Simulation summary

Within r2SCAN shifted to the HSE06 gap, CsRu(AsO4)2 (space group P-3) is found to have a long-wavelength refractive index of 2.02, a high-frequency dielectric constant of 4.07, a refractive index at 589 nm of 2.19, a long-wavelength refractive-index anisotropy of 0.021, an optical birefringence at 589 nm of 0.072 and an optical absorption edge at 1 μm⁻¹ (direct transitions only) of 2.52 eV. BaSr4Te5 (space group I4/mmm) was studied in r2SCAN shifted to the HSE06 gap with spin–orbit coupling, where its long-wavelength refractive index equals 2.33, its high-frequency dielectric constant equals 5.43, its refractive index at 589 nm equals 2.52, its long-wavelength refractive-index anisotropy equals 0.001, its optical birefringence at 589 nm equals 0.006 and its optical absorption edge at 1 μm⁻¹ (direct transitions only) equals 2.70 eV. Within r2SCAN shifted to the HSE06 gap, K2Na3AuO4 (space group C2/m) is found to have a long-wavelength refractive index of 1.82, a high-frequency dielectric constant of 3.33, a refractive index at 589 nm of 1.89, a long-wavelength refractive-index anisotropy of 0.239, an optical birefringence at 589 nm of 0.281 and a V-number of 18. Cs3Cd2PaO6 (space group P-3m1) was studied in r2SCAN shifted to the HSE06 gap, where its long-wavelength refractive index equals 1.85, its high-frequency dielectric constant equals 3.40, its refractive index at 589 nm equals 1.90, its long-wavelength refractive-index anisotropy equals 0.037, its optical birefringence at 589 nm equals 0.052 and its V-number equals 18. Within r2SCAN shifted to the HSE06 gap, RhAsO4 (space group I41md) is found to have a long-wavelength refractive index of 2.49, a high-frequency dielectric constant of 6.22, a refractive index at 589 nm of 2.69, a long-wavelength refractive-index anisotropy of 0.260, an optical birefringence at 589 nm of 0.252 and an optical absorption edge at 1 μm⁻¹ (direct transitions only) of 2.54 eV. Fe2CrO4 (space group P41) was studied in r2SCAN+U shifted to the HSE06 gap, where its long-wavelength refractive index equals 2.29, its high-frequency dielectric constant equals 5.22, its refractive index at 589 nm equals 2.45, its long-wavelength refractive-index anisotropy equals 0.011, its optical birefringence at 589 nm equals 0.009 and its optical absorption edge at 1 μm⁻¹ (direct transitions only) equals 2.84 eV. Within r2SCAN+rVV10 shifted to the HSE06 gap, Tl3LaPu2Se6 (space group C2/m) is found to have a long-wavelength refractive index of 2.60, a high-frequency dielectric constant of 6.77, a refractive index at 589 nm of 2.83, a long-wavelength refractive-index anisotropy of 0.058, an optical birefringence at 589 nm of 0.164 and an optical absorption edge at 1 μm⁻¹ (direct transitions only) of 2.22 eV. Within r2SCAN+rVV10 shifted to the HSE06 gap, C12H16O6 (space group P-1) is found to have a long-wavelength refractive index of 1.57, a high-frequency dielectric constant of 2.47, a refractive index at 589 nm of 1.59, a long-wavelength refractive-index anisotropy of 0.106, an optical birefringence at 589 nm of 0.111 and a V-number of 65. Tl3Zn2VF9 (space group P-3m1) was studied in r2SCAN+U shifted to the HSE06 gap, where its long-wavelength refractive index equals 1.81, its high-frequency dielectric constant equals 3.29, its refractive index at 589 nm equals 1.85, its long-wavelength refractive-index anisotropy equals 0.000, its optical birefringence at 589 nm equals 0.001 and its optical absorption edge at 1 μm⁻¹ (direct transitions only) equals 4.12 eV. BaZnOS (space group Cmcm) was studied in r2SCAN shifted to the HSE06 gap, where its long-wavelength refractive index equals 2.14, its high-frequency dielectric constant equals 4.57, its refractive index at 589 nm equals 2.21, its long-wavelength refractive-index anisotropy equals 0.150, its optical birefringence at 589 nm equals 0.176 and its V-number equals 23. NdCuOTe (space group P4/nmm) was studied in r2SCAN shifted to the HSE06 gap, where its long-wavelength refractive index equals 2.76, its high-frequency dielectric constant equals 7.64, its refractive index at 589 nm equals 3.01, its long-wavelength refractive-index anisotropy equals 0.069, its optical birefringence at 589 nm equals 0.102 and its optical absorption edge at 1 μm⁻¹ (direct transitions only) equals 2.83 eV. Within r2SCAN+rVV10 shifted to the HSE06 gap, Sr4BiTe2Br (space group I4/mmm) is found to have a long-wavelength refractive index of 2.48, a high-frequency dielectric constant of 6.16, a refractive index at 589 nm of 2.85, a long-wavelength refractive-index anisotropy of 0.057, an optical birefringence at 589 nm of 0.063 and an optical absorption edge at 1 μm⁻¹ (direct transitions only) of 1.63 eV.